Formula; Symmetry; Case; Method; Result; measured
HfNiO8Ta2; P2; -; DFT-PBE; "mass per unit volume 8.568 g/cm3; average distance from each atom to its closest neighbor 1.972 Å; lattice parameter a 4.781 Å; b lattice parameter 5.753 Å; c-axis length 5.123 Å; β (conventional cell) 90.75 degrees"; -
AuCoPtSn; F-43m; -; DFT-PBE; "mass per unit volume 14.15 g/cm3; average distance from each atom to its closest neighbor 2.790 Å; lattice parameter a 6.443 Å; ⟨d⟩ from the Co site to its 8 NNs 2.790 Å"; -
CsLaAu4O8; I-4; -; DFT-PBEsol; "mass per unit volume 9.502 g/cm3; average distance from each atom to its closest neighbor 2.100 Å; lattice parameter a 6.384 Å; c-axis length 10.19 Å; ⟨d⟩ from the Cs site to its 8 NNs 2.896 Å"; -
YSc2Al2N5; R3m; R3m order with 10% unlike pairs; DFT-PBEsol; "mass per unit volume 4.724 g/cm3; average distance from each atom to its closest neighbor 2.183 Å; lattice parameter a 3.112 Å; c-axis length 76.14 Å"; -
NbO4Zr; Pc; -; DFT-PBE; "mass per unit volume 5.970 g/cm3; average distance from each atom to its closest neighbor 2.077 Å; lattice parameter a 5.129 Å; b lattice parameter 5.154 Å; c-axis length 5.335 Å; β (conventional cell) 101.8 degrees"; -
SSeSn; P6_3mc; -; PBE+D3(BJ); "mass per unit volume 5.575 g/cm3; average distance from each atom to its closest neighbor 2.704 Å; lattice parameter a 3.711 Å; c-axis length 11.48 Å; ⟨d⟩ from the Sn site to its 6 NNs 2.718 Å"; -
AlIn2Sb3; P3m1; -; DFT-PBE; "mass per unit volume 5.013 g/cm3; average distance from each atom to its closest neighbor 2.787 Å; lattice parameter a 4.594 Å; c-axis length 22.54 Å; ⟨d⟩ from the In site to its 4 NNs 2.846 Å"; -
cubic CeO2; -; under biaxial strain of +0.5% in the (001) plane; DFT-PBEsol; "mass per unit volume 7.219 g/cm3; average distance from each atom to its closest neighbor 2.343 Å; minimum first-shell distance around O 2.343 Å; longest O bond length in the first coordination shell 2.343 Å; ε⊥ (normal to the (001) plane) -0.304 %"; unstrained CeO2 (Fm-3m): density = 7.28 g/cm³
CSi; Imm2; -; DFT-PBE; "mass per unit volume 3.118 g/cm3; average distance from each atom to its closest neighbor 1.792 Å; lattice parameter a 2.806 Å; b lattice parameter 3.108 Å; c-axis length 24.48 Å; ⟨d⟩ from the C site to its 4 NNs 1.800 Å"; CSi (hexagonal, P63mc): density = 3.2 g/cm³ (300 K)
ordered SnCdS0.5Se1.5; Pm; P = 2 GPa; rev-vdW-DF2; "mass per unit volume 6.332 g/cm3; average distance from each atom to its closest neighbor 2.742 Å; ⟨d⟩ from the Cd site to its 3 NNs 2.768 Å"; -
Co2FeTe4; C2/m; -; DFT-PBE; "mass per unit volume 8.181 g/cm3; average distance from each atom to its closest neighbor 2.565 Å; lattice parameter a 12.52 Å; b lattice parameter 3.864 Å; c-axis length 6.662 Å; β (conventional cell) 120.5 degrees"; -
Li9Si4; P63/mmc; -; DFT-PBE; "mass per unit volume 1.480 g/cm3; average distance from each atom to its closest neighbor 2.531 Å; lattice parameter a 4.409 Å; c-axis length 23.30 Å; average distance from the Si site to its first coordination shell 2.800 Å"; -
Se2Zr; P4_2/nmc; -; DFT-PBEsol; "mass per unit volume 5.923 g/cm3; average distance from each atom to its closest neighbor 2.675 Å; lattice parameter a 4.595 Å; c-axis length 6.616 Å; ⟨d⟩ from the Se site to its 2 NNs 2.675 Å"; Se2Zr (P-3m1): density = 5.47 g/cm³
TiNbC2; P63mc; -; DFT (LDA); "mass per unit volume 5.631 g/cm3; average distance from each atom to its closest neighbor 2.071 Å; lattice parameter a 3.586 Å; c-axis length 8.730 Å; ⟨d⟩ from the Nb site to its 4 NNs 2.078 Å"; -
HfGeO4; I-4m2; -; DFT-PBEsol; "mass per unit volume 7.125 g/cm3; average distance from each atom to its closest neighbor 1.928 Å; lattice parameter a 3.811 Å; c-axis length 10.11 Å; ⟨d⟩ from the Ge site to its 6 NNs 1.927 Å"; -
Ga2O6SrTi; R32; -; DFT-r2SCAN; "mass per unit volume 5.586 g/cm3; average distance from each atom to its closest neighbor 1.933 Å; lattice parameter a 5.353 Å; c-axis length 13.33 Å; ⟨d⟩ from the Ga site to its 6 NNs 1.997 Å"; -
AgRbSe; F-43m; -; DFT-r2SCAN; "mass per unit volume 4.814 g/cm3; average distance from each atom to its closest neighbor 3.125 Å; lattice parameter a 7.216 Å; ⟨d⟩ from the Ag site to its 4 NNs 3.125 Å"; -
HHg2; P-3m1; -; DFT (LDA); "mass per unit volume 13.52 g/cm3; average distance from each atom to its closest neighbor 2.379 Å; lattice parameter a 3.595 Å; c-axis length 4.415 Å; ⟨d⟩ from the Hg site to its 3 NNs 2.379 Å"; -
AlLiO2; Cmmm; -; DFT-PBE; "mass per unit volume 2.555 g/cm3; average distance from each atom to its closest neighbor 1.823 Å; lattice parameter a 7.468 Å; b lattice parameter 7.610 Å; c-axis length 3.016 Å; ⟨d⟩ from the Al site to its 4 NNs 1.797 Å"; AlLiO2 (γ, P41212): density = 2.605 g/cm³
AgGaSeTe; P3m1; -; DFT-PBEsol; "mass per unit volume 5.798 g/cm3; average distance from each atom to its closest neighbor 2.488 Å; lattice parameter a 4.270 Å; c-axis length 6.969 Å; ⟨d⟩ from the Ag site to its 4 NNs 2.614 Å"; -
O3SnZn; Ibam; -; DFT-PBE; "mass per unit volume 4.321 g/cm3; average distance from each atom to its closest neighbor 1.970 Å; lattice parameter a 10.44 Å; b lattice parameter 11.40 Å; c-axis length 5.998 Å; ⟨d⟩ from the Sn site to its 4 NNs 1.962 Å"; -
CTaV; P-3m1; -; DFT-r2SCAN; "mass per unit volume 10.88 g/cm3; average distance from each atom to its closest neighbor 2.113 Å; lattice parameter a 3.022 Å; c-axis length 9.416 Å; ⟨d⟩ from the V site to its 3 NNs 2.059 Å"; -
ordered Ge1.5Sn1.5N4; R3; -; DFT-PBE; "mass per unit volume 6.028 g/cm3; average distance from each atom to its closest neighbor 1.910 Å; lattice parameter a 10.19 Å; c-axis length 6.312 Å; ⟨d⟩ from the Sn site to its 4 NNs 2.038 Å"; -
ordered RbIn0.5Al0.5Se2; I-42m; -; DFT-PBEsol; "mass per unit volume 4.570 g/cm3; average distance from each atom to its closest neighbor 2.692 Å; lattice parameter a 8.233 Å; c-axis length 6.740 Å; ⟨d⟩ from the Al site to its 4 NNs 2.437 Å"; -
Al2LaLuO6; P4/mmm; -; DFT-PBE; "mass per unit volume 7.336 g/cm3; average distance from each atom to its closest neighbor 2.023 Å; lattice parameter a 5.304 Å; c-axis length 3.733 Å; ⟨d⟩ from the Lu site to its 12 NNs 2.625 Å"; -
AsCoZr; P4/nmm; -; DFT-PBE; "mass per unit volume 6.910 g/cm3; average distance from each atom to its closest neighbor 2.592 Å"; -
AgCr2Te4; Fd-3m; under biaxial strain of -1% in the (001) plane; DFT-PBEsol; "mass per unit volume 6.737 g/cm3; average distance from each atom to its closest neighbor 2.676 Å; minimum first-shell distance around Te 2.675 Å; longest Te bond length in the first coordination shell 2.688 Å; ε⊥ (normal to the (001) plane) 1.312 %"; -
CdCrS2; R3m; -; DFT-PBEsol; "mass per unit volume 4.279 g/cm3; average distance from each atom to its closest neighbor 2.395 Å; lattice parameter a 3.948 Å; c-axis length 19.71 Å; ⟨d⟩ from the S site to its 4 NNs 2.437 Å"; -
GaInMgO4; R3m; -; DFT-PBEsol; "mass per unit volume 5.542 g/cm3; average distance from each atom to its closest neighbor 1.988 Å; lattice parameter a 3.345 Å; c-axis length 25.30 Å; ⟨d⟩ from the Mg site to its 4 NNs 1.984 Å"; -
Cr2MoO9; Cmmm; -; DFT-PBE; "mass per unit volume 3.491 g/cm3; average distance from each atom to its closest neighbor 1.819 Å; lattice parameter a 7.014 Å; b lattice parameter 12.60 Å; c-axis length 3.702 Å; ⟨d⟩ from the Cr site to its 6 NNs 1.819 Å"; -
FeMn2O6V; P4/mmm; -; DFT-PBEsol; "mass per unit volume 5.081 g/cm3; average distance from each atom to its closest neighbor 1.974 Å; lattice parameter a 3.728 Å; c-axis length 7.351 Å; ⟨d⟩ from the Mn site to its 12 NNs 2.630 Å"; -
CaO3Ti; P4mm; -; DFT-PBE; "mass per unit volume 3.543 g/cm3; average distance from each atom to its closest neighbor 1.963 Å; lattice parameter a 3.771 Å; c-axis length 4.481 Å; ⟨d⟩ from the Ca site to its 4 NNs 2.367 Å"; CaO3Ti (perovskite, Pnma): density = 4.044 g/cm³ (at STP)